Computed values

* wurtzite AlN (P63mc), Zn on Al's site next to a vacancy of Al, charge -1, spin 3/2, about Cs symmetry, nucleus: Al with 4 N at 1.83 to 1.90 Å, 3.86 Å from the atom with the most spin, mean of 2 alike: hybrid DFT (HSE06) (remark: the isotropic part lacks core polarization) principal ²⁷Al hyperfine value (smallest in size) -6.88 MHz, principal ²⁷Al hyperfine value (middle in size) -8.08 MHz, principal ²⁷Al hyperfine value (largest in size) -8.26 MHz
* alpha-Al2O3 (R-3c), C on O's site next to Cl on O's site, charge 0, spin 1/2, about C1 symmetry, nucleus: Al with 5 O at 1.84 to 2.22 Å and 1 C at 1.97 Å, 1.97 Å from the atom with the most spin: hybrid DFT (HSE06) (remark: the isotropic part lacks core polarization) principal ²⁷Al hyperfine value (smallest in size) 24.9 MHz, principal ²⁷Al hyperfine value (middle in size) 25.3 MHz, principal ²⁷Al hyperfine value (largest in size) 38.5 MHz